Formula; Space group; Method; Remark; E_mix (ref. NiSi₂ and RhSi₂, both Fm3̄m) [meV per atom]
NiRh₃Si₈ (nickel rhodium silicide); Pm3̄m, #221; LDA; doubtful: it includes the strain energy of another functional's geometry; -24.59
Ni3RhSi8; Pm-3m; LDA; doubtful: it includes the strain energy of another functional's geometry; -20.35